First-principles data

Crystal & Symmetry & Case & Functional & Remark & Calculated E$_{gap}$ [eV] \\
\hline
Li7Cu & Cmmm & +3% shear strain between [010] and [100] & HSE & doubtful: it relaxed to a cell whose proportions differ from the given one's by over 8% & 0.00 \\
tetragonal MgLuCu$_2$ intermetallic & P4/mmm & - & HSE & - & 0.00 \\
monoclinic IrCo$_2$PdGa$_4$ intermetallic & C2 & - & HSEsol & - & 0.00 \\
laitakarite (Bi$_4$Se$_3$) & R-3m & ε$_{biax}$ = +2% in the (10-10) plane & HSE06+D3(BJ) & - & 0.00 \\
cubic LaLuMn$_2$Al$_6$ intermetallic & Fm-3m & - & HSE & - & 0.00 \\
triclinic C$_9$H$_{11}$ClN$_2$O & P-1 & at a pressure of 2 GPa & HISS & - & 3.81 \\
AgSeO2F & P21/m & - & LDA & - & 1.66 \\
HfTiNi2Si2 & R3m & -0.5% biaxial strain in the (0001) plane & LDA & - & 0.73 \\
monoclinic C$_{12}$F$_8$N$_4$S$_2$ & C2/m & - & HSE06+D3(BJ) & - & 1.05 \\
orthorhombic Zn$_7$Cu intermetallic & Fmmm & ε$_{biax}$ = -1.5% in the (010) plane & r2SCAN+D3(BJ) & - & 0.00 \\
orthorhombic CaCu$_2$SiSe$_3$Te & Ama2 & - & HSE & - & 1.98 \\
orthorhombic GeSiCSn & I2$_1$2$_1$2$_1$ & uniaxially strained by +2% along [010], zero transverse strain & GGA-PBEsol & - & 0.39 \\